Calculated properties

According to hybrid DFT (HSE06), Ir2Zn3 in No. 164 (remark: doubtful) has a density of states within about 0.2 eV of the Fermi level of 0.299 states/eV per atom.
According to HISS, Rh2W in No. 63 has a density of states within about 0.2 eV of the Fermi level of 0.527 states/eV per atom.
According to hybrid DFT (HSE06), Ga5N2Sb3 in No. 160 has a density of states within about 0.2 eV of the Fermi level of 0.142 states/eV per atom.
According to rev-vdW-DF2, Ag2BaPt3 in No. 191 (at the lattice parameters of BaPt3Cu2) has a density of states within about 0.2 eV of the Fermi level of 0.523 states/eV per atom.
At the LDA+SOC level, PtCu2Al in F-43m shows a density of states within about 0.2 eV of the Fermi level of 0.321 states/eV per atom and a mean Fermi velocity of 9.708 10⁵ m/s.
According to DFT (LDA), S4VZr in No. 10 has a density of states within about 0.2 eV of the Fermi level of 0.634 states/eV per atom, a spin polarisation near the Fermi level of 78.29 % and a largest spin moment on one atom of 0.934 μB.
At the hybrid DFT (HSE06) level, B2Fe3Pt in No. 42 (at the lattice parameters of Fe3NiB2) shows a density of states within about 0.2 eV of the Fermi level of 0.256 states/eV per atom, a spin polarisation near the Fermi level of -24.75 % and a largest spin moment on one atom of 2.930 μB.
According to DFT-PBEsol, ZnLa2 in C2/c has a density of states within about 0.2 eV of the Fermi level of 1.214 states/eV per atom, a Drude plasma energy (mean over directions) of 3.743 eV and a resistivity times mean free path, ρλ (mean over directions) of 13.50 10⁻¹⁶ Ω m².
According to r²SCAN+SOC, NY2 in No. 166 has a density of states within about 0.2 eV of the Fermi level of 0.650 states/eV per atom and a mean Fermi velocity of 3.465 10⁵ m/s.
According to DFT-PBEsol, La2Ni2Rh in No. 71 has a density of states within about 0.2 eV of the Fermi level of 0.839 states/eV per atom, a shear modulus (Hill average) of 16.97 GPa, a Young's modulus (Hill average) of 48.22 GPa, a Drude plasma energy (mean over directions) of 3.402 eV, a resistivity times mean free path, ρλ (mean over directions) of 13.95 10⁻¹⁶ Ω m² and a Poisson's ratio (Hill average) of 0.421.
At the DFT (LDA) level, MgOY3 in No. 221 (at the lattice parameters of MgSc3O) shows a density of states within about 0.2 eV of the Fermi level of 0.550 states/eV per atom.
According to DFT (r2SCAN), Ga2Hf2La in No. 139 has a density of states within about 0.2 eV of the Fermi level of 1.098 states/eV per atom.
According to DFT (r2SCAN), L12 Ni3Fe in Pm-3m has a density of states within about 0.2 eV of the Fermi level of 0.583 states/eV per atom, a mean Fermi velocity of 3.936 10⁵ m/s, a spin polarisation near the Fermi level of -57.45 % and a largest spin moment on one atom of 3.209 μB. In the lab, Ni3Fe (Pm-3m) shows an ordered moment of 2.97 μB (Cu3Au type, for Fe, ordered, neutron diffraction).
At the SCAN level, TaPt2SSe5 in P3m1 shows a density of states within about 0.2 eV of the Fermi level of 0.238 states/eV per atom.
According to DFT (r2SCAN), ScNbIn in I4mm has a density of states within about 0.2 eV of the Fermi level of 0.734 states/eV per atom, a mean Fermi velocity of 2.809 10⁵ m/s, a Drude plasma energy (mean over directions) of 3.118 eV, a Drude plasma energy (in the basal plane) of 3.757 eV, a Drude plasma energy (along c) of 0.971 eV and a resistivity times mean free path, ρλ (mean over directions) of 18.09 10⁻¹⁶ Ω m².
At the r²SCAN+rVV10 level, TiSe2 in R-3m shows a density of states within about 0.2 eV of the Fermi level of 0.228 states/eV per atom and a mean Fermi velocity of 3.542 10⁵ m/s.
According to DFT (r2SCAN), PtTa in No. 63 has a density of states within about 0.2 eV of the Fermi level of 0.761 states/eV per atom and a mean Fermi velocity of 3.550 10⁵ m/s.
At the HISS level, Al3Ni2Ta in No. 65 shows a density of states within about 0.2 eV of the Fermi level of 0.349 states/eV per atom.
At the DFT (LDA) level, PtV2 in No. 69 (at the lattice parameters of V2Ni) shows a density of states within about 0.2 eV of the Fermi level of 0.895 states/eV per atom and a mean Fermi velocity of 3.621 10⁵ m/s.
At the r²SCAN+rVV10 level, BaGa3Mg in No. 119 shows a density of states within about 0.2 eV of the Fermi level of 0.339 states/eV per atom.
According to DFT (r2SCAN), YNiInSi2 in I-4m2 has a density of states within about 0.2 eV of the Fermi level of 0.392 states/eV per atom.
According to vdW-DF-cx, ordered TaW0.5Mo0.5 in No. 225 has a density of states within about 0.2 eV of the Fermi level of 0.661 states/eV per atom and a mean Fermi velocity of 7.225 10⁵ m/s.
At the r²SCAN+SOC level, Cu3PtRh2 in No. 38 (+2.25% shear deformation between [100] and [010]) shows a density of states within about 0.2 eV of the Fermi level of 1.077 states/eV per atom, an energy relative to the unstrained cell of 2.015 meV/atom and a shear stress of 2.229 GPa.
According to HSE03, Co2PdSn4 in No. 166 (biaxial ε_∥ = +1.5%, (0001) plane) has a density of states within about 0.2 eV of the Fermi level of 0.459 states/eV per atom, an energy relative to the unstrained cell of 5.036 meV/atom and a mean in-plane stress, positive in tension of 2.732 GPa.